1. BeHgS2 (space group I-42d, tetragonal), F_S, in the growth environment that most promotes this defect: r2SCAN with HSE06 band edges E_form at the VBM (q = +1) 0.01 eV, E_form at the VBM (q = -1) 3.18 eV, E_form at the VBM (q = -2) 6.17 eV